crystal	theory	remark	formation energy [eV atom⁻¹]
Si-Al-Y-O-N glass (cation ratio Si:Al:Y = 60:32:8, N/(N+O) = 0.1)	DFT-r2SCAN	a learned potential made the glass	-2.826
Si-Ta-O-N glass (cation ratio Si:Ta = 74:26, N/(N+O) = 0.14)	DFT-r2SCAN	a learned potential made the glass	-2.594
Si–As–Se–S glass (8 at.% Si, 39 at.% As, 35 at.% Se and 18 at.% S)	r2SCAN+D3	a learned potential made the glass	-0.143
Al0.56Y0.25Sc0.1Si0.09Ox glass	DFT-r2SCAN	a learned potential made the glass	-3.336
Ge–Sb–Se glass (21 at.% Ge, 17 at.% Sb and 62 at.% Se)	r2SCAN+D3	a learned potential made the glass	-0.192
amorphous Si16Te57.1Se26.9	r2SCAN+D3	a learned potential made the glass	-0.065
Ge–Sb–Te–S glass (17 at.% Ge, 20 at.% Sb, 54.8 at.% Te and 8.2 at.% S)	r2SCAN+D3	a learned potential made the glass	-0.015
Si0.71Sc0.29Ox glass	DFT-r2SCAN	a learned potential made the glass	-3.099
SiYOx glass (Si:Y = 80:20)	DFT-r2SCAN	a learned potential made the glass	-3.067
Y0.45Si0.33Al0.22Ox glass	DFT-r2SCAN	a learned potential made the glass	-3.365
Al0.54Sr0.29Si0.17Ox glass	DFT-r2SCAN	a learned potential made the glass	-3.173
Ge–Sb–Te–Se glass (6 at.% Ge, 23 at.% Sb, 22.7 at.% Te and 48.3 at.% Se)	r2SCAN+D3	a learned potential made the glass	-0.099